DFT results

otherwise Cl-passivated Si(001)-(2 × 1) surface, reaction NH3(g) → NH2* + H* (dissociative adsorption) at the two atoms of one dimer (bare Si and bare Si), lateral cell size 2.36 nm² by rev-vdW-DF2//r2SCAN+rVV10 (remark: not checked against measurements) → E$_{ads}$ before reaction (negative = bound) -1.88 eV, reaction energy relative to the separated reactants -2.39 eV
α-cristobalite SiO2(101) with 4.9 single silanols per nm², reaction O-H* + SiH(NMe2)3 → O-Si(NMe2)3* + H2 (first ligand exchange), 1.63 nm² cell by ωB97M-V//r2SCAN+rVV10 (remark: not checked against measurements) → reactant adsorption energy (negative if bound) -0.98 eV, net reaction energy including product desorption, from separated reactants to separated products -1.88 eV, energy of reaction from isolated reactants to adsorbed products, before any product desorbs -1.94 eV, product desorption energy 0.06 eV